| compound | space group | system | functional | remark | result |
|---|---|---|---|---|---|
| tetragonal Hf$_2$Au | No. 139 | +3% biaxial strain in the (001) plane | revPBE | - | DOS within ~0.2 eV of E$_F$ 0.471 states/eV per atom; average band velocity magnitude at E$_F$ 3.951 10⁵ m/s; energy difference ΔE with respect to the unstrained lattice 17.57 meV/atom; mean in-plane normal stress in the tension-positive convention 4.356 GPa |
| monoclinic SrCaAl$_4$Si$_4$ | No. 10 | -3% biaxial strain in the (001) plane | GGA-PBEsol | doubtful | DOS within ~0.2 eV of E$_F$ 0.111 states/eV per atom |
| rhombohedral Mn$_2$PBr | No. 160 | - | r²SCAN | doubtful | DOS within ~0.2 eV of E$_F$ 0.820 states/eV per atom; spin polarization near the Fermi level 7.89 % |
| tetragonal BaCaNb$_2$O$_6$ | No. 123 | - | revPBE | doubtful | DOS within ~0.2 eV of E$_F$ 0.247 states/eV per atom |
| rhombohedral Mn$_3$Co$_2$O$_5$ | No. 166 | - | GGA-PBE | - | DOS within ~0.2 eV of E$_F$ 0.931 states/eV per atom; spin polarization near the Fermi level -23.39 %; highest spin magnetic moment among all atomic sites 4.202 μB |
| cubic LiAg$_2$Ga | No. 225 | - | r²SCAN | - | DOS within ~0.2 eV of E$_F$ 0.260 states/eV per atom; average band velocity magnitude at E$_F$ 12.71 10⁵ m/s |
| monoclinic MnPt$_2$CoB$_2$ | No. 8 | +1.2% biaxial strain in the (001) plane | GGA-PBEsol | - | DOS within ~0.2 eV of E$_F$ 0.742 states/eV per atom; spin polarization near the Fermi level -28.62 %; highest spin magnetic moment among all atomic sites 2.925 μB; energy difference ΔE with respect to the unstrained lattice 1.961 meV/atom; mean in-plane normal stress in the tension-positive convention 2.663 GPa |
| trigonal TaNbP$_2$ | No. 156 | - | r²SCAN | doubtful | DOS within ~0.2 eV of E$_F$ 0.422 states/eV per atom |
| rhombohedral BaHfH$_6$ | No. 166 | at 1.5 GPa | GGA-PBE | - | DOS within ~0.2 eV of E$_F$ 0.077 states/eV per atom |
| orthorhombic Au$_2$CuIn | No. 47 | - | rev-vdW-DF2 | - | DOS within ~0.2 eV of E$_F$ 0.297 states/eV per atom; average band velocity magnitude at E$_F$ 11.27 10⁵ m/s |
| Ru3Co2Ga5 | R-3m | +3% biaxial strain in the (0001) plane | GGA-PBEsol | doubtful | DOS within ~0.2 eV of E$_F$ 0.658 states/eV per atom |
| trigonal TaNbWC$_3$ | No. 156 | -1.5% biaxial strain in the (0001) plane, other dimensions held | r²SCAN | - | DOS within ~0.2 eV of E$_F$ 0.379 states/eV per atom; energy difference ΔE with respect to the unstrained lattice 12.59 meV/atom; mean in-plane normal stress in the tension-positive convention -12.73 GPa |